First-principles data

Compound & System & Method & Remark & Result \\
\hline
MoOF$_4$ adsorbed on Mo(110) with an F precoverage of 10.7 nm⁻² & 1.12 nm² surface supercell & rev-vdW-DF2 & the layer rearranges into a higher form than its reference, and a lower one may exist; an adsorbed state may be short-lived; the layer has a lower arrangement that the search missed & net atoms-in-molecules (AIM) charge of the adsorbate -1.50 e; adsorption-induced work function shift Δφ 0.72 eV; highest harmonic vibrational frequency of the adsorbate 645 cm-1 \\
O$_3$ adsorbate on β-phase Si$_3$N$_4$(0001) with 6.0 Cl and 6.0 NH per nm² & not dissociated, surface concentration 0.67E14 cm-2 & r²SCAN+rVV10 & at best metastable, as a reacted form is lower in r2SCAN+rVV10 & net QTAIM charge of the adsorbate -0.05 e; adsorption-induced vacuum level shift -0.08 eV \\
Hf(cyclo[CCHCHCHCH])(CH3)2Cp adsorbed on Si-terminated HfSi(210) (axes b < c < a) & - & rev-vdW-DF2 & an adsorbate's ring lies on the surface, and has nearly left its metal & net atoms-in-molecules (AIM) charge of the adsorbate -1.16 e; Δφ on adsorption at 2.14 nm² per adsorbate -0.44 eV; highest harmonic vibrational frequency of the adsorbate 3165 cm-1 \\
CF$_4$-adsorbed hydroxylated m-HfO$_2$ (001) surface, 7.6 bridging OH groups/nm² & not dissociated, surface concentration 0.95E14 cm-2 & r²SCAN+rVV10 & - & net QTAIM charge of the adsorbate -0.02 e; adsorption-induced vacuum level shift -0.11 eV \\
SiHI2 adsorbed on Si-terminated Mo3Si(110) precovered with 3.7 N(CH3)2 per nm² & 1.35 nm² cell & rev-vdW-DF2 & the layer rearranges into a higher form than its reference, and a lower one may exist; the search may have missed a lower arrangement of the layer & net atoms-in-molecules (AIM) charge of the adsorbate -0.60 e; adsorption-induced work function shift Δφ 0.78 eV; highest harmonic vibrational frequency of the adsorbate 1435 cm-1 \\
Al(CH$_3$)$_2$ adsorbed on F-precovered (13.0 nm⁻²) Al-terminated RuAl(100) & 1.07 nm² surface supercell & rev-vdW-DF2 & the surface itself rearranges & net atoms-in-molecules (AIM) charge of the adsorbate 0.95 e; adsorption-induced work function shift Δφ -0.74 eV; highest harmonic vibrational frequency of the adsorbate 3017 cm-1 \\
acetylacetone (enol) adsorbed on bare Ru(10$\bar{1}$0) & not dissociated, surface concentration 1.09E14 cm-2 & r²SCAN+rVV10 & - & net QTAIM charge of the adsorbate -0.73 e; ΔWF on adsorption -0.87 eV \\
SiCl4 adsorbed on Si-terminated C54-TiSi2(111) precovered with 3.3 (Cp) per nm² & 1.82 nm² cell & rev-vdW-DF2 & - & net atoms-in-molecules (AIM) charge of the adsorbate -0.01 e; adsorption-induced work function shift Δφ -0.05 eV; highest harmonic vibrational frequency of the adsorbate 591 cm-1 \\
CHCHO/Ir(100) & - & rev-vdW-DF2 & - & net atoms-in-molecules (AIM) charge of the adsorbate -0.57 e; Δφ on adsorption at 1.19 nm² per adsorbate -0.45 eV; highest harmonic vibrational frequency of the adsorbate 3039 cm-1 \\
aniline adsorbed on bare tetragonal W2N(001), of the β-Mo2N type & coverage 0.68 per nm², intact & r²SCAN+rVV10 & the surface is metastable, as it has a lower form & net QTAIM charge of the adsorbate -0.98 e; ΔWF on adsorption -0.31 eV \\
SiOC(CF3)(CHC(CF3)(O)) adsorbed on Rh(100) & - & rev-vdW-DF2 & - & net atoms-in-molecules (AIM) charge of the adsorbate -0.01 e; Δφ on adsorption at 1.82 nm² per adsorbate 0.32 eV; highest harmonic vibrational frequency of the adsorbate 3090 cm-1 \\
Al(CH3CH(CH2)CH3)2 adsorbed on Al/Cu-terminated θ-CuAl2(101) & - & rev-vdW-DF2 & - & net atoms-in-molecules (AIM) charge of the adsorbate 0.40 e; Δφ on adsorption at 1.41 nm² per adsorbate -0.17 eV; highest harmonic vibrational frequency of the adsorbate 2993 cm-1 \\
CF3C(O)CHC(CF2)OH adsorbed on Al/Cu-terminated η2-CuAl(001) (axes b < c < a) & - & rev-vdW-DF2 & some starts fell apart, so it may be short-lived & net atoms-in-molecules (AIM) charge of the adsorbate -2.43 e; Δφ on adsorption at 1.48 nm² per adsorbate 0.83 eV; highest harmonic vibrational frequency of the adsorbate 3120 cm-1 \\
Si$_3$H$_8$ adsorbed on Si-terminated tetragonal MoSi$_2$(112) precovered with 9.7 CO per nm² & 1.24 nm² surface supercell & rev-vdW-DF2 & the surface itself rearranges; the layer rearranges into a lower form than its reference; the layer has a lower arrangement that the search missed; may include a further rebuilding of the surface & net atoms-in-molecules (AIM) charge of the adsorbate 0.13 e; adsorption-induced work function shift Δφ -0.88 eV; highest harmonic vibrational frequency of the adsorbate 2202 cm-1 \\
PF$_3$ adsorbed on Ni-terminated δ-Ni$_2$Si(100) (axes b < a < c) precovered with 8.6 SiCl per nm² & 1.05 nm² surface supercell & rev-vdW-DF2 & the layer rearranges into a lower form than its reference & net atoms-in-molecules (AIM) charge of the adsorbate -0.01 e; adsorption-induced work function shift Δφ -0.34 eV; highest harmonic vibrational frequency of the adsorbate 830 cm-1 \\
SiH2I adsorbed on Si-terminated TaSi2(10-12) precovered with 15.7 F per nm² & 1.53 nm² cell & rev-vdW-DF2 & the surface itself rearranges; the layer rearranges into a lower form than its reference; the layer has a lower arrangement that the search missed; the search may have missed a lower arrangement of the layer; may include a further rebuilding of the surface & net atoms-in-molecules (AIM) charge of the adsorbate 0.29 e; adsorption-induced work function shift Δφ -0.23 eV; highest harmonic vibrational frequency of the adsorbate 2224 cm-1 \\
CH3 adsorbed on Al-terminated γ-TiAl(110) precovered with 8.8 Cl per nm² & 1.37 nm² cell & rev-vdW-DF2 & the surface itself rearranges; the layer has a lower arrangement that the search missed; the search may have missed a lower arrangement of the layer; may include a further rebuilding of the surface; the layer is metastable & net atoms-in-molecules (AIM) charge of the adsorbate -0.68 e; adsorption-induced work function shift Δφ -0.43 eV; highest harmonic vibrational frequency of the adsorbate 3037 cm-1 \\
adsorbed Ni(CO)$_4$ on NiAl(110) (mixed Al/Ni termination, H precoverage 10.7 nm⁻²) & 0.94 nm² surface supercell & rev-vdW-DF2 & the layer rearranges into a higher form than its reference, and a lower one may exist & net atoms-in-molecules (AIM) charge of the adsorbate -0.82 e; adsorption-induced work function shift Δφ 0.41 eV; highest harmonic vibrational frequency of the adsorbate 2053 cm-1 \\
CH$_4$/Si(100)-(2×1)-Br (one Br bonded to each dimer atom) & not dissociated, surface concentration 0.85E14 cm-2 & r²SCAN+rVV10 & - & net QTAIM charge of the adsorbate 0.00 e; adsorption-induced vacuum level shift -0.02 eV \\
adsorbed I atom on Si-terminated tetragonal WSi$_2$(112) in the presence of preadsorbed O (14.5 atoms nm⁻²) & 1.24 nm² surface supercell & rev-vdW-DF2 & the surface itself rearranges; the layer rearranges into a lower form than its reference; may include a further rebuilding of the surface & net atoms-in-molecules (AIM) charge of the adsorbate -0.42 e; adsorption-induced work function shift Δφ 0.22 eV; highest harmonic vibrational frequency of the adsorbate 140 cm-1 \\
Al(CH$_3$)$_2$Cl adsorbed on Ti-precovered (17.9 nm⁻²) Al-terminated Al$_3$Ti(110) & 1.4 nm² surface supercell & rev-vdW-DF2 & the program warned about an electronic state; an adsorbate has partly split; an adsorbed state may be short-lived; it may split as it lands & net atoms-in-molecules (AIM) charge of the adsorbate -1.53 e; adsorption-induced work function shift Δφ -0.08 eV; highest harmonic vibrational frequency of the adsorbate 3021 cm-1 \\
Pt(MeCp)Me3 adsorbed on bare GaN(10-10) & coverage 1.01 per nm², intact & r²SCAN+rVV10 & partly dissociated, with a bond stretched by over 18%; at best metastable, as a reacted form is lower in r2SCAN+rVV10 & net QTAIM charge of the adsorbate -0.02 e; adsorption-induced vacuum level shift -0.69 eV \\
adsorbed H$_2$ on the mixed Ru/Si-terminated (110) surface of CsCl-type RuSi with a precoverage of 14.4 H atoms per nm² & 0.97 nm² surface supercell & rev-vdW-DF2 & - & net atoms-in-molecules (AIM) charge of the adsorbate 0.00 e; adsorption-induced work function shift Δφ -0.01 eV; highest harmonic vibrational frequency of the adsorbate 4271 cm-1 \\